Task: estimate the DFT-PBEsol result for monoclinic (P21/c) ZrO2 with Sr on 6.25% of the cation sites and Mo on 6.25% of the cation sites (stress-free, one quasi-random Zr28Sr2Mo2O64 cell).
Answer: mean static dielectric constant at fixed strain 23.5, minimum principal static dielectric constant (clamped, constant strain) 18.9, intermediate principal static dielectric constant (strain-clamped) 25.0 and maximum principal value of the clamped static dielectric tensor (constant strain) 26.7

Q: What does DFT-PBEsol give for the 8-formula-unit anatase TiO<sub>2</sub> supercell with 1 Zr substituted for Ti ((101) film at -2% biaxial strain, space group Cm, the ideal anatase cell's axes, single domain at 0 K and fixed strain) (remark: the same calculation in r2SCAN+rVV10 missed its lab check; the cell is polar, so this may be a frozen ferroelectric's response)?
A: The directionally averaged static relative permittivity ε<sub>r</sub> is 47.7, the static relative permittivity along the film normal is 73.1, the ε<sub>s</sub> along a is 69.7, the ε<sub>b</sub>(0) is 46.2 and the static ε<sub>r</sub> along c is 27.1.

Q: What does DFT-PBEsol give for tetragonal (P42/nmc) HfO2 with Gd on 6.25% of the cation sites and compensating vacancies on 1.56% of the O sites (clamped to the polar phase's (111) plane at -3% biaxial strain, in its own lowest orientation, one quasi-random Hf30Gd2O63 cell) (remark: the same calculation in r2SCAN+rVV10 missed its lab check; the tetragonal cell is distorted, and is tetragonal only on average)?
A: The mean static dielectric constant at fixed strain is 22.2, the clamped static out-of-plane κ for a fourfold axis about 55° to the film normal is 21.1, the minimum principal static dielectric constant (clamped, constant strain) is 17.1, the intermediate principal static dielectric constant (strain-clamped) is 23.4 and the maximum principal value of the clamped static dielectric tensor (constant strain) is 26.1.

Task: estimate the r2SCAN+rVV10 result for (Y,Ge):Hf<sub>0.5</sub>Zr<sub>0.5</sub>O<sub>2</sub>, tetragonal P42/nmc, 12.5% Y plus 6.25% Ge cation-site substitution with compensating vacancies on 3.12% of O sites (zero stress, one Hf<sub>13</sub>Zr<sub>13</sub>Y<sub>4</sub>Ge<sub>2</sub>O<sub>62</sub> special quasirandom structure (SQS)) (remark: this method missed its lab check; the tetragonal cell is distorted, and is tetragonal only on average).
Answer: mean static dielectric constant at fixed strain 33.5, minimum principal static dielectric constant (clamped, constant strain) 30.0, intermediate principal static dielectric constant (strain-clamped) 33.1 and maximum principal value of the clamped static dielectric tensor (constant strain) 37.4

Task: estimate the DFT-r2SCAN result for polar orthorhombic (Pca21) HfO2 with uncompensated vacancies on 1.56% of the O sites (stress-free, Hf32O63 cell) (remark: not checked against measurements).
Answer: mean static dielectric constant at fixed strain 21.7, mean electronic dielectric constant 4.87, ε<sub>11</sub>^S (static, a = long axis) 19.3, b-axis static k value at fixed strain 23.7 and clamped static relative permittivity along the polar axis c 22.0

Q: What does DFT-r2SCAN give for ZrO<sub>2</sub> in the tetragonal P42/nmc structure with La replacing 6.25% of the cations, charge-balanced by vacancies on 1.56% of the O sites (epitaxially strained to the (111) plane of the polar phase at +2% biaxial strain, in its own lowest-energy orientation, single Zr<sub>30</sub>La<sub>2</sub>O<sub>63</sub> SQS) (remark: the same calculation in r2SCAN+rVV10 missed its lab check; the tetragonal cell is distorted, and is tetragonal only on average)?
A: The mean static dielectric constant at fixed strain is 39.9, the clamped static out-of-plane κ for a fourfold axis about 55° to the film normal is 29.4, the minimum principal static dielectric constant (clamped, constant strain) is 20.8, the intermediate principal static dielectric constant (strain-clamped) is 34.8 and the maximum principal value of the clamped static dielectric tensor (constant strain) is 64.1.

Task: estimate the DFT-PBEsol result for HfO<sub>2</sub> (polar orthorhombic Pca2₁) doped with La on 18.8% of the cation sublattice and charge-balanced by vacancies on 4.69% of O sites (zero stress, one Hf<sub>26</sub>La<sub>6</sub>O<sub>61</sub> special quasirandom structure (SQS)) (remark: the polar phase is strongly distorted).
Answer: mean static dielectric constant at fixed strain 24.3, ε<sub>11</sub>^S (static, a = long axis) 23.4, b-axis static k value at fixed strain 23.9 and clamped static relative permittivity along the polar axis c 25.5

Task: estimate the DFT-HSE06 result for monoclinic (P21/c) Hf<sub>0.5</sub>Zr<sub>0.5</sub>O<sub>2</sub> with Gd on 12.5% and Ti on 6.25% of cation sites and compensating vacancies on 3.12% of O sites (zero stress, one Hf<sub>13</sub>Zr<sub>13</sub>Gd<sub>4</sub>Ti<sub>2</sub>O<sub>62</sub> special quasirandom structure (SQS)).
Answer: mean static dielectric constant at fixed strain 19.3, minimum principal static dielectric constant (clamped, constant strain) 16.1, intermediate principal static dielectric constant (strain-clamped) 20.2 and maximum principal value of the clamped static dielectric tensor (constant strain) 21.7

Task: estimate the DFT-PBEsol result for ZrO<sub>2</sub> (polar orthorhombic Pca2₁) doped with Cr on 12.5% of the cation sublattice and charge-balanced by vacancies on 3.12% of O sites (zero stress, one Zr<sub>28</sub>Cr<sub>4</sub>O<sub>62</sub> special quasirandom structure (SQS)).
Answer: mean static dielectric constant at fixed strain 26.0, ε<sub>11</sub>^S (static, a = long axis) 22.9, b-axis static k value at fixed strain 26.7 and clamped static relative permittivity along the polar axis c 28.4

Task: estimate the DFT (LDA) result for anatase TiO2 with 1 Al for Ti and 1 F for O in 16 formula units (lowest arrangement found, stress-free, space group Pm, the ideal anatase cell's axes a ≤ b, single domain at 0 K and fixed strain) (remark: the same calculation in r2SCAN+rVV10 missed its lab check).
Answer: directionally averaged static relative permittivity ε<sub>r</sub> 39.0, ε<sub>s</sub> along a 45.8, ε<sub>b</sub>(0) 46.7 and static ε<sub>r</sub> along c 24.6

Task: estimate the r2SCAN+rVV10 result for (La,Si):HfO<sub>2</sub>, tetragonal P42/nmc, 6.25% La plus 3.12% Si cation-site substitution with compensating vacancies on 1.56% of O sites (zero stress, one Hf<sub>29</sub>La<sub>2</sub>SiO<sub>63</sub> special quasirandom structure (SQS)) (remark: this method missed its lab check; the tetragonal cell is distorted, and is tetragonal only on average; the cell is held, and may deform if free; linear only in small fields; functionals disagree widely).
Answer: mean static dielectric constant at fixed strain 84.8, minimum principal static dielectric constant (clamped, constant strain) 21.7, intermediate principal static dielectric constant (strain-clamped) 43.6 and maximum principal value of the clamped static dielectric tensor (constant strain) 189.1

Q: What does r2SCAN+rVV10 give for monoclinic (P21/c) Hf<sub>0.5</sub>Zr<sub>0.5</sub>O<sub>2</sub> with Y on 6.25% and Gd on 6.25% of cation sites and compensating vacancies on 3.12% of O sites (zero stress, one Hf<sub>14</sub>Zr<sub>14</sub>Y<sub>2</sub>Gd<sub>2</sub>O<sub>62</sub> special quasirandom structure (SQS))?
A: The mean static dielectric constant at fixed strain is 18.2, the minimum principal static dielectric constant (clamped, constant strain) is 15.7, the intermediate principal static dielectric constant (strain-clamped) is 18.8 and the maximum principal value of the clamped static dielectric tensor (constant strain) is 20.3.

Task: estimate the DFT-PBEsol result for HfO<sub>2</sub> (polar orthorhombic Pca2₁) doped with Er on 12.5% of the cation sublattice and charge-balanced by vacancies on 3.12% of O sites (zero stress, one Hf<sub>28</sub>Er<sub>4</sub>O<sub>62</sub> special quasirandom structure (SQS)).
Answer: mean static dielectric constant at fixed strain 23.5, ε<sub>11</sub>^S (static, a = long axis) 20.3, b-axis static k value at fixed strain 23.8 and clamped static relative permittivity along the polar axis c 26.5

Task: estimate the DFT (LDA) result for rutile TiO2 with 2 In for Ti and 2 Ta for Ti in 8 formula units (lowest arrangement found, stress-free, space group Ima2, the ideal rutile cell's axes a ≤ b, single domain at 0 K and fixed strain) (remark: the same calculation in r2SCAN+rVV10 missed its lab check; undoped rutile TiO2 comes out much too soft).
Answer: directionally averaged static relative permittivity ε<sub>r</sub> 91.8, ε<sub>s</sub> along a 96.3, ε<sub>b</sub>(0) 96.3 and static ε<sub>r</sub> along c 82.9

Q: What does DFT-r2SCAN give for O-deficient Sn-doped monoclinic ZrO<sub>2</sub> (P21/c), 6.25% of cations replaced by Sn and 1.56% of O sites vacant without charge compensation (zero stress, one Zr<sub>30</sub>Sn<sub>2</sub>O<sub>63</sub> special quasirandom structure (SQS)) (remark: not checked against measurements)?
A: The mean static dielectric constant at fixed strain is 20.7, the mean electronic dielectric constant is 4.95, the minimum principal static dielectric constant (clamped, constant strain) is 17.0, the intermediate principal static dielectric constant (strain-clamped) is 21.6 and the maximum principal value of the clamped static dielectric tensor (constant strain) is 23.5.

Q: What does r2SCAN+rVV10 give for Ce-doped t-HfO<sub>2</sub> (P42/nmc, 37.5% Ce on cation sites) (zero stress, one Hf<sub>20</sub>Ce<sub>12</sub>O<sub>64</sub> special quasirandom structure (SQS)) (remark: this method missed its lab check; the tetragonal cell is distorted, and is tetragonal only on average)?
A: The mean static dielectric constant at fixed strain is 30.3, the minimum principal static dielectric constant (clamped, constant strain) is 24.9, the intermediate principal static dielectric constant (strain-clamped) is 32.3 and the maximum principal value of the clamped static dielectric tensor (constant strain) is 33.6.

Q: What does DFT-PBEsol give for La,Nb-codoped polar orthorhombic ZrO<sub>2</sub> (Pca2₁) with 6.25% La and 6.25% Nb on the cation sites ((001)-oriented film at +2% biaxial strain, single Zr<sub>28</sub>La<sub>2</sub>Nb<sub>2</sub>O<sub>64</sub> special quasirandom structure) (remark: not checked against measurements)?
A: The mean static dielectric constant at fixed strain is 32.5, the clamped out-of-plane dielectric constant of the film (static) is 34.1, the mean electronic dielectric constant is 5.56, the ε<sub>11</sub>^S (static, a = long axis) is 25.1, the b-axis static k value at fixed strain is 38.4 and the clamped static relative permittivity along the polar axis c is 34.1.

Task: estimate the r2SCAN+rVV10 with PBEsol's Born charges and ε∞ result for a perovskite SrHfO<sub>3</sub> supercell of 8 formula units with 1 Hf replaced by Mg and another 2 by Nb (lowest arrangement found, stress-free, space group P-1, pseudocubic axes a ≤ b ≤ c, single domain at 0 K and fixed strain) (remark: this method missed its lab check).
Answer: directionally averaged static relative permittivity ε<sub>r</sub> 35.2, ε<sub>s</sub> along a 37.3, ε<sub>b</sub>(0) 34.9 and static ε<sub>r</sub> along c 33.2

Q: What does DFT-PBEsol give for ZrO<sub>2</sub> (polar orthorhombic Pca2₁) doped with Be on 3.12% of the cation sublattice and charge-balanced by vacancies on 1.56% of O sites ((111)-oriented film at 0% biaxial strain, single Zr<sub>31</sub>BeO<sub>63</sub> special quasirandom structure) (remark: not checked against measurements)?
A: The mean static dielectric constant at fixed strain is 28.9, the clamped out-of-plane dielectric constant of the film (static) is 33.8, the mean electronic dielectric constant is 5.42, the ε<sub>11</sub>^S (static, a = long axis) is 23.3, the b-axis static k value at fixed strain is 29.4 and the clamped static relative permittivity along the polar axis c is 33.9.

Q: What does r2SCAN+rVV10 with PBEsol's Born charges and ε∞ give for a rutile TiO<sub>2</sub> supercell (8 formula units) containing 1 interstitial H plus 1 Al substituting for Ti ((101) film commensurately strained to a MoO<sub>2</sub> substrate, minimum-energy configuration among those examined, P1, ideal rutile crystal axes, single domain, 0 K, all strains held constant) (remark: this method missed its lab check; for one orientation of the dopants; the cell is polar, so this may be a frozen ferroelectric's response; undoped rutile TiO2 comes out much too soft)?
A: The directionally averaged static relative permittivity ε<sub>r</sub> is 71.6, the static relative permittivity along the film normal is 69.5, the ε<sub>s</sub> along a is 48.8, the ε<sub>b</sub>(0) is 61.8 and the static ε<sub>r</sub> along c is 104.

Q: What does DFT (LDA) give for TiO<sub>2</sub>:Al,Cl (rutile, 1 Al_Ti + 1 Cl_O in 16 f.u.) (single-domain Cm phase, lowest-energy configuration sampled, clamped at its stress-free lattice, 0 K, parent rutile axes ordered a ≤ b) (remark: the same calculation in r2SCAN+rVV10 missed its lab check; the rutile cell can't hold a distortion that may lower it; a very soft mode makes the permittivity uncertain along one axis; the cell is polar, so this may be a frozen ferroelectric's response; undoped rutile TiO2 comes out much too soft)?
A: The directionally averaged static relative permittivity ε<sub>r</sub> is 333, the ε<sub>s</sub> along a is 210, the ε<sub>b</sub>(0) is 210 and the static ε<sub>r</sub> along c is 580.

Q: What does DFT-PBEsol give for (Y, P) co-doped anatase TiO<sub>2</sub> (1 Y_Ti + 1 P_Ti in 8 f.u.) (single-domain Cm phase, lowest-energy configuration sampled, clamped at its stress-free lattice, 0 K, parent anatase axes ordered a ≤ b) (remark: the same calculation in r2SCAN+rVV10 missed its lab check; the anatase cell is partly reconstructed)?
A: The directionally averaged static relative permittivity ε<sub>r</sub> is 26.3, the ε<sub>s</sub> along a is 26.5, the ε<sub>b</sub>(0) is 36.3 and the static ε<sub>r</sub> along c is 15.9.

Task: estimate the DFT-r2SCAN result for tetragonal (P42/nmc) Hf0.25Zr0.75O2 with uncompensated vacancies on 6.25% of the O sites (stress-free, one quasi-random Zr24Hf8O60 cell) (remark: the same calculation in r2SCAN+rVV10 missed its lab check).
Answer: mean static dielectric constant at fixed strain 60.0, minimum principal static dielectric constant (clamped, constant strain) 19.3, intermediate principal static dielectric constant (strain-clamped) 76.1 and maximum principal value of the clamped static dielectric tensor (constant strain) 84.5

Q: What does r2SCAN+rVV10 give for monoclinic P21/c Hf<sub>0.5</sub>Zr<sub>0.5</sub>O<sub>2</sub> with 6.25% cation-site Sc doping and 1.56% of O sites vacant for charge compensation (epitaxially strained to the (001) plane of the polar phase at +3% biaxial strain, in its own lowest-energy orientation, single Hf<sub>15</sub>Zr<sub>15</sub>Sc<sub>2</sub>O<sub>63</sub> SQS) (remark: not checked against measurements)?
A: The mean static dielectric constant at fixed strain is 18.6, the static relative permittivity perpendicular to the film, strain fixed, long and twofold axes in-plane is 20.3, the mean electronic dielectric constant is 4.67, the minimum principal static dielectric constant (clamped, constant strain) is 16.1, the intermediate principal static dielectric constant (strain-clamped) is 19.5 and the maximum principal value of the clamped static dielectric tensor (constant strain) is 20.4.

Q: What does DFT-r2SCAN give for ZrO<sub>2</sub> in the tetragonal P42/nmc structure with Dy replacing 12.5% of the cations, charge-balanced by vacancies on 3.12% of the O sites (zero stress, one Zr<sub>28</sub>Dy<sub>4</sub>O<sub>62</sub> special quasirandom structure (SQS)) (remark: the same calculation in r2SCAN+rVV10 missed its lab check)?
A: The mean static dielectric constant at fixed strain is 35.7, the minimum principal static dielectric constant (clamped, constant strain) is 29.8, the intermediate principal static dielectric constant (strain-clamped) is 35.5 and the maximum principal value of the clamped static dielectric tensor (constant strain) is 41.9.

Task: estimate the DFT (LDA) result for tetragonal (P42/nmc) Hf<sub>0.5</sub>Zr<sub>0.5</sub>O<sub>2</sub> co-doped with 6.25 at.% Al and 6.25 at.% Ta (cation basis) (zero stress, one Hf<sub>14</sub>Zr<sub>14</sub>Al<sub>2</sub>Ta<sub>2</sub>O<sub>64</sub> special quasirandom structure (SQS)) (remark: the same calculation in r2SCAN+rVV10 missed its lab check; the tetragonal cell is distorted, and is tetragonal only on average; functionals disagree widely).
Answer: mean static dielectric constant at fixed strain 39.3, minimum principal static dielectric constant (clamped, constant strain) 19.4, intermediate principal static dielectric constant (strain-clamped) 45.9 and maximum principal value of the clamped static dielectric tensor (constant strain) 52.6

Q: What does DFT-r2SCAN give for monoclinic P21/c Hf<sub>0.5</sub>Zr<sub>0.5</sub>O<sub>2</sub> with 3.12% cation-site Ba doping and 1.56% of O sites vacant for charge compensation (epitaxially strained to the (111) plane of the polar phase at +1% biaxial strain, in its own lowest-energy orientation, single Zr<sub>16</sub>Hf<sub>15</sub>BaO<sub>63</sub> SQS) (remark: not checked against measurements)?
A: The mean static dielectric constant at fixed strain is 20.4, the static ε^S<sub>33</sub> in the film frame, long axis at ~55° and twofold axis at ~55° to the film normal, normal within the obtuse monoclinic angle is 22.1, the mean electronic dielectric constant is 4.85, the minimum principal static dielectric constant (clamped, constant strain) is 17.5, the intermediate principal static dielectric constant (strain-clamped) is 21.3 and the maximum principal value of the clamped static dielectric tensor (constant strain) is 22.3.

Task: estimate the DFT (LDA) result for anatase TiO2 with 1 Sc for Ti and 1 Ta for Ti in 16 formula units (lowest arrangement found, stress-free, space group Pmm2, the ideal anatase cell's axes a ≤ b, single domain at 0 K and fixed strain) (remark: the same calculation in r2SCAN+rVV10 missed its lab check).
Answer: directionally averaged static relative permittivity ε<sub>r</sub> 45.9, ε<sub>s</sub> along a 58.7, ε<sub>b</sub>(0) 54.5 and static ε<sub>r</sub> along c 24.5

Q: What does DFT (LDA) give for yttrium-doped monoclinic HfO<sub>2</sub> (P21/c) with a dopant cation fraction of 6.25%, compensating oxygen vacancies at a site fraction of 1.56% and the dopants filling neighboring cation planes one by one along the polar phase's c direction (no external stress, supercell composition Hf<sub>30</sub>Y<sub>2</sub>O<sub>63</sub>)?
A: The mean static dielectric constant at fixed strain is 17.2, the minimum principal static dielectric constant (clamped, constant strain) is 14.4, the intermediate principal static dielectric constant (strain-clamped) is 17.6 and the maximum principal value of the clamped static dielectric tensor (constant strain) is 19.5.

Task: estimate the DFT-PBEsol result for polar orthorhombic (Pca21) ZrO2 ((101) film at +1% biaxial strain) (remark: not checked against measurements).
Answer: mean static dielectric constant at fixed strain 27.5, clamped out-of-plane dielectric constant of the film (static) 25.4, mean electronic dielectric constant 5.52, ε<sub>11</sub>^S (static, a = long axis) 23.1, b-axis static k value at fixed strain 31.0 and clamped static relative permittivity along the polar axis c 28.5

Q: What does DFT-PBEsol give for ZrO<sub>2</sub> in the monoclinic P21/c phase, La substituting on 6.25% of cation sites and H on 3.12% of anion sites (zero stress, one Zr<sub>30</sub>La<sub>2</sub>O<sub>62</sub>H<sub>2</sub> special quasirandom structure (SQS))?
A: The mean static dielectric constant at fixed strain is 21.3, the minimum principal static dielectric constant (clamped, constant strain) is 17.6, the intermediate principal static dielectric constant (strain-clamped) is 22.2 and the maximum principal value of the clamped static dielectric tensor (constant strain) is 24.0.

Q: What does DFT-PBEsol give for the 8-formula-unit anatase TiO<sub>2</sub> supercell with 1 Hf substituted for Ti ((101) film at +2% biaxial strain, space group P1, the ideal anatase cell's axes, single domain at 0 K and fixed strain) (remark: the same calculation in r2SCAN+rVV10 missed its lab check; the cell is polar, so this may be a frozen ferroelectric's response)?
A: The directionally averaged static relative permittivity ε<sub>r</sub> is 66.6, the static relative permittivity along the film normal is 56.5, the ε<sub>s</sub> along a is 63.3, the ε<sub>b</sub>(0) is 105 and the static ε<sub>r</sub> along c is 31.6.